Calculated properties

| crystal | symmetry | theory | result |
|---|---|---|---|
| Sc₂Ni₃PtGa₂ | P3m1 | r²SCAN | number of electrons in occupied 4s states per Ga atom 1.3; barycentre of the filled part of the Ga 4s band referenced to the Fermi energy -7.05 eV; number of electrons in occupied 4p states per Ga atom 2.5; barycentre of the filled part of the Ga 4p band referenced to the Fermi energy -3.31 eV |
| Hf₂CrIn | P4/mmm | r²SCAN | Hf 5d PDOS at EF (states/eV/Hf atom) 0.48; Cr 3d PDOS at EF (states/eV/Cr atom) 0.79; In 5s PDOS at EF (states/eV/In atom) 0.007; In 5p PDOS at EF (states/eV/In atom) 0.17 |
| Rb2MnVS4 | Fddd | r2SCAN+rVV10 | ⟨q_Bader⟩(Rb) 0.84 e; ⟨q_Bader⟩(Mn) 1.09 e; ⟨q_Bader⟩(V) 1.51 e; ⟨q_Bader⟩(S) -1.07 e |
| CuCdAlTe₃ | Cm | r2SCAN+rVV10 shifted to the HSE06 gap | calculated absorption onset relative to the band gap 0.25 eV; threshold energy for direct absorption of 10 per micrometer 2.80 eV; direct contribution to the absorption coefficient at 589 nm 3.3 per μm; ideal solar cell efficiency for a 0.5 μm thick absorber with direct absorption only 25.3 % |